Simulation summary

formula & space group & case & theory & result \\
\hline
Hg$_{3}$Zn$_{3}$Se$_{4}$S$_{2}$ & P$\bar{4}$m2 & (001) surface & r2SCAN+rVV10 & ionization potential 5.4 eV \\
Ca$_{2}$La$_{3}$Ge$_{3}$ & P6$_{3}$/mcm & - & DFT-r2SCAN & formation energy -0.8 eV per atom \\
CsHf$_{6}$Ta$_{6}$Ge$_{3}$C$_{6}$Cl$_{6}$ & P$\bar{6}$2m & - & DFT-r2SCAN & shear modulus 27 GPa; Young's modulus 71 GPa \\
Cs$_{2}$AuIn$_{6}$ & I4/mmm & - & r2SCAN+rVV10 & shear modulus 9 GPa; Young's modulus 24 GPa \\